DFT results

According to rev-vdW-DF2//r2SCAN+rVV10, the etch step (*O)2Si(OH)2 + H2O(g) + H2O(g) → (*O)Si(OH)3 + *OH + H2O(g) (H2O breaking the Si-O back bond, with a second H2O as the proton's relay; once the site has reacted with 1 H2O) on amorphous SiO2 with 1.4 free OH per nm² (at the Si that starts bonded to O at 1.61, O at 1.62, O at 1.63 and O at 1.63 Å, whose 1.63 Å bond breaks, 1.45 nm² cell) (remark: r2SCAN+rVV10 missed its lab check on barriers; one patch of a glass that a learned potential made; one site of one small amorphous model; the barrier may be largely the molecule's release from another site; the surface is metastable, as it has a lower form) has an activation barrier (from the adsorbed state) of 0.81 eV, a transition-state energy (relative to the separated reactants) of -0.36 eV and a reverse barrier (from the adsorbed products) of 0.24 eV.